First-principles data

orthorhombic TaO(AsO4) (Cmc21, no. 36) by an optimally tuned hybrid with spin-orbit coupling → calculated Eg 6.00 eV
orthorhombic TeSeO4 (Pca21, no. 29) by HSE06 → calculated Eg 3.58 eV